- Ga2TeSe (R3m), external pressure of 1 GPa: MACE-MPA-0+D3(BJ) (machine-learned potential) lowest optical phonon at the zone centre (negative if imaginary) 52.58 cm⁻¹
- magnesium zinc oxide (MgZnO2) (C2/m): r2SCAN lowest optical phonon at the zone centre (negative if imaginary) 129.6 cm⁻¹, mean electronic relative permittivity 3.824, long-wavelength refractive index (mean over directions) 1.956
- PdNiIn (P4/nmm): SevenNet-0 (machine-learned potential) lowest optical phonon at the zone centre (negative if imaginary) 30.51 cm⁻¹
- strontium stannate (SrSnO3) (Imma), biaxial ε∥ = -1.5%, (001) plane: PBEsol lowest optical phonon at the zone centre (negative if imaginary) 88.16 cm⁻¹, mean electronic relative permittivity 4.369, long-wavelength refractive index (mean over directions) 2.090
- Ir-Sn compound IrSn2 (Fm-3m), external pressure of 3 GPa: r2SCAN lowest optical phonon at the zone centre (negative if imaginary) 152.5 cm⁻¹
- strontium scandium niobium selenide (Sr4ScNbSe8) (C2/m): MACE-MPA-0 (machine-learned potential) lowest optical phonon at the zone centre (negative if imaginary) -73.42 cm⁻¹
- molybdenum rhenium sulfide (MoReS4), atomically thin sheet: PBE lowest optical phonon at the zone centre (negative if imaginary) 109.3 cm⁻¹
- InBAsSb (P3m1): PET-MAD-S 1.6 (machine-learned potential) lowest optical phonon at the zone centre (negative if imaginary) 59.01 cm⁻¹
- indium gallium phosphide (InGaP2) (P3m1): PET-OMAD-S (machine-learned potential) lowest optical phonon at the zone centre (negative if imaginary) 56.36 cm⁻¹
- 2H-gallium phosphide: GFN1-xTB (tight binding) lowest optical phonon at the zone centre (negative if imaginary) 71.41 cm⁻¹
- hcp Fe (P63/mmc), -1.5% uniaxial strain along [11-20]: EAM (force field) lowest optical phonon at the zone centre (negative if imaginary) 92.66 cm⁻¹
- CdBe3SeTe3 (Pmm2): PBEsol lowest optical phonon at the zone centre (negative if imaginary) 52.20 cm⁻¹
- BaSrTiSnO6 (I-4): SevenNet-l3i5 (machine-learned potential) lowest optical phonon at the zone centre (negative if imaginary) 18.11 cm⁻¹
- SnSiO4 (C2), in the GeSiO4 lattice: SevenNet-l3i5 (machine-learned potential) lowest optical phonon at the zone centre (negative if imaginary) 36.22 cm⁻¹
- SnGeSi2O8 (Immm), external pressure of 3 GPa: PBEsol lowest optical phonon at the zone centre (negative if imaginary) 131.1 cm⁻¹, mean electronic relative permittivity 3.955, long-wavelength refractive index (mean over directions) 1.989
- anti-K2NiF4-type Ca4Sb2O, biaxial ε∥ = -1%, (001) plane: PET-OMat-S (machine-learned potential) lowest optical phonon at the zone centre (negative if imaginary) 34.68 cm⁻¹
- YInAlN3 (Imm2): PET-OMat-S (machine-learned potential) lowest optical phonon at the zone centre (negative if imaginary) -250.2 cm⁻¹
- cadmium mercury sulfide (Cd2HgS3) (P3m1): LDA lowest optical phonon at the zone centre (negative if imaginary) 26.41 cm⁻¹
- Hf3Si3N8 (P-6): PET-OMat-S+D3(BJ) (machine-learned potential) lowest optical phonon at the zone centre (negative if imaginary) -147.3 cm⁻¹
- P, sheet: PBEsol lowest optical phonon at the zone centre (negative if imaginary) 432.6 cm⁻¹
- Ge3Si (P3m1): MACE-MPA-0 (machine-learned potential) lowest optical phonon at the zone centre (negative if imaginary) 83.57 cm⁻¹
- Ga5Al3Se8 (P3m1), -1% biaxial strain in the (0001) plane: PBE+D3(BJ) lowest optical phonon at the zone centre (negative if imaginary) 13.36 cm⁻¹
- indium gallium aluminum antimonide (InGaAlSb3) (P3m1): r2SCAN lowest optical phonon at the zone centre (negative if imaginary) 37.11 cm⁻¹
- Ga3AlO6 (R3), +1.5% uniaxial strain along [0001]: PBEsol lowest optical phonon at the zone centre (negative if imaginary) 161.1 cm⁻¹, mean electronic relative permittivity 4.077, long-wavelength refractive index (mean over directions) 2.019, birefringence (extraordinary less ordinary index) -0.014
- indium aluminum oxide (InAlO3) (R32): MACE-MPA-0+D3(BJ) (machine-learned potential) lowest optical phonon at the zone centre (negative if imaginary) 150.7 cm⁻¹
- yttrium scandium indium nitride (Y2ScInN4) (Cm), biaxial ε∥ = -1%, (001) plane: r2SCAN lowest optical phonon at the zone centre (negative if imaginary) 117.6 cm⁻¹, mean electronic relative permittivity 8.200, long-wavelength refractive index (mean over directions) 2.864
- yttrium scandium gallium nitride (YScGaN3) (Imm2): SevenNet-l3i5 (machine-learned potential) lowest optical phonon at the zone centre (negative if imaginary) -153.5 cm⁻¹
- titanium chromium carbide (TiCrC2) (R-3m), -3.6% axial strain along [0001] at fixed cross-section: PBEsol lowest optical phonon at the zone centre (negative if imaginary) 210.6 cm⁻¹
- gallium aluminum phosphide (GaAl2P3) (P3m1), in the GaAl2As3 lattice: PBEsol lowest optical phonon at the zone centre (negative if imaginary) 88.26 cm⁻¹, mean electronic relative permittivity 9.732, long-wavelength refractive index (mean over directions) 3.120
- Hg2SSe (P3m1), biaxial ε∥ = -1.5%, (0001) plane: Stillinger-Weber (force field) lowest optical phonon at the zone centre (negative if imaginary) 49.89 cm⁻¹
- orthorhombic Ca2Si (Pnma), +1.8% shear strain between [100] and [010]: PET-OMAD-S (machine-learned potential) lowest optical phonon at the zone centre (negative if imaginary) 95.49 cm⁻¹
- SiGe (Pm), [001] axis strained uniaxially by -1%: GFN1-xTB (tight binding) lowest optical phonon at the zone centre (negative if imaginary) 55.69 cm⁻¹